We ran PBE+U on Rb2Ni3TiF12 (rubidium nickel titanium fluoride) in R-3m, no. 166 and found that its lattice constant a is 7.301 Å and its lattice constant c is 18.61 Å.
We ran r²SCAN on HfZrTiN3 (hafnium zirconium titanium nitride) in P3m1, no. 156 (+2.4% biaxial strain in the (0001) plane) and found that its lattice constant a is 3.233 Å, its lattice constant c is 7.549 Å, its density is 8.736 g/cm³, its mean distance to the nearest neighbour is 2.224 Å, its shortest distance from N to its first shell of neighbours is 2.181 Å and its longest distance from N to its first shell of neighbours is 2.334 Å.